We ran rev-vdW-DF2 on the reaction SiH(CH3)3* → SiH(CH3)2* + CH3* on Mo(110) precovered with 10.7 O per nm² (1.12 nm² cell) (remark: the layer has a lower arrangement that the search missed; a lower path, on which other bonds change too, may exist; further bonds break past the saddle) and found that its TS C···Si distance (bond cleavage) is 2.43 Å, its magnitude of the imaginary frequency at the transition state in the rigid-slab approximation is 103 cm⁻¹, its net atomic Bader charges summed over the adsorbate in the transition state is -0.09 e and its zero-point energy correction to the forward activation energy is -0.07 eV. When Hf on Al's site in OsAl in Pm-3m is calculated with RPBE on r2SCAN geometries (remark: not checked against measurements), the Hf impurity formation energy, referenced to bulk Hf and bulk Al is -0.37 eV. We ran r²SCAN on a C_La center in hexagonal lanthanum(III) oxide in P-3m1 (total spin moment of 1 μB in the 0 charge state and 0 μB in the -1 charge state, with a metastable structure in the 0 charge state) (remark: it has rearranged away from the named sites; one charge is never the lowest (negative U); the host also self-traps holes; such energies were too low in their lab check) and found that its vertical luminescence energy for valence-band hole capture, initial defect charge -1 is 0.32 eV and its vertical absorption energy for exciting a valence band electron to the defect at charge 0 is 3.76 eV. We ran LAK on r2SCAN geometries on a Ga atom (bonded to 4 O; 3.78 Å from the defect) at interstitial H (charge -1; as H on metal; nearest metals Ga at 1.7 Å, Ga at 1.8 Å, Zn at 2.7 Å, Zn at 3.0 Å and Ga at 3.1 Å) in amorphous Ga-Zn oxide (Ga:Zn = 2:1) (remark: such values missed their lab check; a learned potential made the glass; usually not the lowest form at this charge) and found that its ⁷¹Ga quadrupolar coupling constant C_Q is -16.1 MHz.